DFT results

AlMeCl2 adsorbed on bare Cu(111) (molecular adsorption, coverage 1.14 nm⁻²) was studied in vdW-DF2, where its d_min(Al_ads-Cu_surf) equals 2.66 Å.
Within rev-vdW-DF2, AlH(CH3) adsorbed on Al-terminated θ-CuAl2(001) precovered with 21.9 Cu per nm² (1.46 nm² cell) (remark: the surface itself rearranges; a bond is so stretched that an adsorbate may be little more than its pieces; the layer rearranges into a lower form than its reference; an adsorbed state may be short-lived; the layer has a lower arrangement that the search missed; the layer is metastable) is found to have a d_min(Al–Cu), adsorbate Al to surface Cu of 2.52 Å, a d_min(H–Cu), adsorbate H to surface Cu of 1.69 Å, an Al-C bond length of the adsorbed species of 1.97 Å and a C-H bond length of the adsorbed species of 1.10 Å.